DFT results

[HSEsol] ThNH [P6_3/mmc]: volume = 12.1 Å³/atom
[PBEsol, harmonic] KNaF2 [Fd-3m], element: K: lowest optical phonon at Γ (negative if imaginary) by PBEsol = 96 cm⁻¹, highest phonon at Γ without the LO shift by PBEsol = 283 cm⁻¹, lowest phonon among the waves that double the cell (negative if imaginary) by PBEsol = 75 cm⁻¹, most imaginary phonon (negative, or 0 if there is none) by PBEsol = 0 cm⁻¹, top of the phonon spectrum by PBEsol = 350 cm⁻¹, mean phonon frequency by PBEsol = 182 cm⁻¹